DFT results

formula; system; theory; remark; absolute IR intensity A per cell (E-field perpendicular to the surface) [km/mol]
α-cristobalite SiO2(101) with a single-silanol density of 4.9 nm⁻²; band of the Si-O stretch of O bonded to Hf and Si (one mode per cell) at the reacting site after the step O-H* + HfCp(NMe2)3 → O-Hf(NMe2)3* + CpH, cell covering 1.6 square nanometres; PBEsol; "not checked against measurements; the product may have lower forms"; 180